| Formula | Symmetry | Method | Result |
|---|---|---|---|
| BaNiTiS3 | Cmcm | r2SCAN | Ni quadrupolar coupling magnitude 1.18 MHz; highest NQR transition frequency for Ni 0.622 MHz; principal EFG component V_zz at the Ti site -2.23 ×10²¹ V/m²; quadrupole asymmetry parameter for titanium 0.46; Ti quadrupolar coupling magnitude 13.3 MHz; highest NQR transition frequency for Ti 2.79 MHz |
| monoclinic Ba6Ca2RuIr3O18 | Cm | r2SCAN | average atomic basin volume of barium from Bader analysis 23.2 Å³; average atomic basin volume of calcium from Bader analysis 10.5 Å³; average atomic basin volume of ruthenium from Bader analysis 9.7 Å³; average atomic basin volume of iridium from Bader analysis 10.9 Å³; average atomic basin volume of oxygen from Bader analysis 13.2 Å³ |
| triclinic Gd5Y11O24 | P1 | r2SCAN | average electron effective mass 0.65 mₑ |
| TiNiSi-type TiPtGe | - | r2SCAN | C11 257 GPa; C12 137 GPa; C13 125 GPa; C22 273 GPa; C23 151 GPa; C33 334 GPa |
| orthorhombic Bi2GaTaO7 | Imma | r2SCAN+SOC | valence-band spin splitting Δ_v 0.00 meV; linear spin-splitting coefficient for holes 0.00 eV Å; energy separation of the spin-split conduction bands 0.00 meV; CB spin-splitting coefficient α 0.00 eV Å |
| TiNb2O7 | Cm | r2SCAN | energy separation between the two highest valence bands 0.07 eV |
| orthorhombic Rb2NpO3 | Cmc21 | r2SCAN | magnetic moment per atom 0.5 Bohr magnetons per atom |
| tetragonal BaCdSbH | P4/nmm | r2SCAN+rVV10 | 5p orbital population per Ba atom (occupied states) 6.0; occupied Ba 5p band centre relative to the VBM -13.38 eV; 4d orbital population per Cd atom (occupied states) 10; occupied Cd 4d band centre relative to the VBM -9.27 eV; 5s orbital population per Sb atom (occupied states) 1.8; occupied Sb 5s band centre relative to the VBM -9.16 eV |